Simulation summary

Al8Ni2Nb (space group Immm), +4.5% biaxial strain in the (100) plane, other dimensions held
functional: r²SCAN
remark: doubtful: the average over energy may be far from the value at the Fermi level itself, and can even change the other way
density of states within about 0.4 eV of the Fermi level: 0.306 states/eV per atom